Crystal  Space group  Functional  Remark  Result
DyNiGa₄  Cmcm  r2SCAN  -  elastic constant (C44) 44.8 GPa; elastic constant (C55) 71.5 GPa; elastic constant (C66) 51.7 GPa
Mg₈Pt₂Ge  Immm  r2SCAN  -  formation energy -0.48 eV per atom
Mg₂Pt₃In  P-3m1  r2SCAN  -  nearest neighbours (Mg–Pt) 2.71 Å; nearest neighbours (Pt–In) 2.77 Å
Ba₂Pd  R3m  r²SCAN+rVV10  -  electrons per atom (filled shells, Ba 5p) 6.0; band centre from the Fermi level (filled shells, Ba 5p) -14.28 eV; electrons per atom (filled shells, Pd 4d) 9.7; band centre from the Fermi level (filled shells, Pd 4d) -2.99 eV
V5GeB2  I4/mcm  r2SCAN  -  mean Bader basin volume (V) 10.2 Å³; mean Bader basin volume (Ge) 18.2 Å³; mean Bader basin volume (B) 10.6 Å³
Ba₆In₂Ga  P4₂/mnm  r2SCAN  -  electrons per atom (filled shells, Ga 4s) 1.7; band centre from the Fermi level (filled shells, Ga 4s) -5.58 eV; electrons per atom (filled shells, Ga 4p) 3.1; band centre from the Fermi level (filled shells, Ga 4p) -0.88 eV
K₂Na₂Eu₄Ta₂O₁₃  C2/c  r2SCAN  -  sizes of spin moments (with spin-orbit coupling, Eu) 5.96 μB; net spin moment (with spin-orbit coupling) 23.91 μB per formula unit
Y₃PbC  Pm-3m  r2SCAN  -  states at Fermi level with spin-orbit coupling 0.46 per eV per atom
Eu₄AmO(BO₃)₃  Cm  HSE06  -  calculated band gap 0.42 eV
Ca₂Sc₄Bi₃O₂  I4/mmm  r2SCAN  -  states at the Fermi level 0.33 per eV per atom
LaCoF7  P21/c  r²SCAN+U  -  energy above hull 0.0 meV/atom; density 4.28 g/cm³
Y₂ScRu  Pnma  r2SCAN  -  bulk modulus 66 GPa
2H-vanadium disulfide  P6₃/mmc  r²SCAN+rVV10  -  field gradient Vzz (V) -5.98 ×10²¹ V/m²; field gradient's asymmetry (V) 0.00; quadrupole coupling size (V) 7.51 MHz; highest NQR line (V) 1.61 MHz; field gradient Vzz (S) -5.23 ×10²¹ V/m²; field gradient's asymmetry (S) 0.00
Cu₃Ga₃SiSe₈  P-4  r²SCAN shifted to the HSE06 gap  -  refractive index at long wavelengths 2.74; electronic permittivity 7.48; refractive index at 589 nm 3.14; birefringence at long wavelengths 0.022; birefringence at 589 nm 0.044; onset of direct absorption at 1 per μm 2.02 eV
Cs₃PuBr₆  P2₁/c  r²SCAN+U  -  mean Bader basin volume (Cs) 41.3 Å³; mean Bader basin volume (Pu) 21.5 Å³; mean Bader basin volume (Br) 45.8 Å³
YScAl₃Si₂  Cm  r2SCAN  -  electrons per atom (filled shells, Si 3p) 3.0; band centre from the Fermi level (filled shells, Si 3p) -3.70 eV
La₂RhPdGe₄  Amm2  r2SCAN  -  bulk modulus 101 GPa
Ac₂MoSbO₈  P-1  r²SCAN+U shifted to the HSE06 gap  -  onset of direct absorption at 1 per μm 2.98 eV; calculated onset above band gap 0.33 eV; onset of direct absorption at 10 per μm 3.72 eV; direct absorption at 589 nm 0.00 per μm; efficiency of an ideal solar cell 0.5 μm thick by direct absorption 4.4 %
Ta2PtS6  C2/m  r²SCAN+rVV10  -  shear modulus 28.6 GPa; Young's modulus 71.9 GPa; Poisson ratio 0.26; density 7.10 g/cm³; hydrostatic bulk modulus 35.2 GPa; universal anisotropy index 4.7
Co₂FeSi  P4/mmm  r2SCAN  -  field gradient Vzz (Co) 2.16 ×10²¹ V/m²; field gradient's asymmetry (Co) 0.79; quadrupole coupling size (Co) 21.9 MHz; highest NQR line (Co) 4.39 MHz; field gradient Vzz (Fe) -3.35 ×10²¹ V/m²; field gradient's asymmetry (Fe) 0.00
lithium sodium tetraborate (NaLiB₄O₇)  Fdd2  r2SCAN  -  bulk over shear modulus 1.45; longitudinal sound speed 7.05 km/s; transverse sound speed 4.23 km/s; mean sound speed 4.68 km/s; Debye temperature 665 K; minimum lattice thermal conductivity 2.0 W/(m K)
YPt₈  I4/mmm  r2SCAN  metallic, and in good metals electrons carry most of the heat  bulk over shear modulus 2.98; longitudinal sound speed 4.17 km/s; transverse sound speed 2.01 km/s; mean sound speed 2.26 km/s; Debye temperature 266 K; minimum lattice thermal conductivity 0.71 W/(m K)
Sc₅ZrAl₆  Immm  r2SCAN  -  permittivity at 633 nm (ε1) -0.06; permittivity at 633 nm (ε2) 30
pseudobrookite Sc₂TiO₅  -  r2SCAN  -  mean electron effective mass 4.20 electron masses
Y₂WCrC₃  Cm  r2SCAN  -  elastic constant (C11) 294 GPa; elastic constant (C12) 101 GPa; elastic constant (C13) 108 GPa; elastic constant (C22) 208 GPa; elastic constant (C23) 88.6 GPa; elastic constant (C33) 285 GPa
Hf₄RhAg  P4/mmm  r2SCAN  -  electrons per atom (filled shells, Hf 5d) 3.0; band centre from the Fermi level (filled shells, Hf 5d) -1.81 eV; electrons per atom (filled shells, Rh 4d) 8.3; band centre from the Fermi level (filled shells, Rh 4d) -3.18 eV; electrons per atom (filled shells, Ag 4d) 9.7; band centre from the Fermi level (filled shells, Ag 4d) -5.39 eV
CsCuHgSe₂  Cmme  r²SCAN+rVV10  -  electron mass (along b) 0.24 m_e; electron mass (along a) 0.38 m_e; electron mass (along c) 0.44 m_e
BaPd₄In₂  I4/mcm  r2SCAN  -  quadrupole coupling size (Pd) 121 MHz; highest NQR line (Pd) 34.5 MHz; field gradient Vzz (In) 11.2 ×10²¹ V/m²; field gradient's asymmetry (In) 0.25; quadrupole coupling size (In) 209 MHz; highest NQR line (In) 34.7 MHz
BaAg₂HfSe₄  I222  r²SCAN+rVV10  -  volume 27.6 Å³ per atom
Zn₃Al₉S₁₆  R3m  r2SCAN  -  volume 18.0 Å³ per atom
C₁₀H₈CdN₂O₂S₂  P2₁/c  r²SCAN+rVV10  -  elastic constant (C11) 39.3 GPa; elastic constant (C12) 11.2 GPa; elastic constant (C13) 14.5 GPa; elastic constant (C22) 30.2 GPa; elastic constant (C23) 16.3 GPa; elastic constant (C33) 30.1 GPa
Ca₃CrN₄  Pmn2₁  r2SCAN  -  hole mass (along a) 2.8 m_e; hole mass (along c) 3.3 m_e; hole mass (along b) 4.7 m_e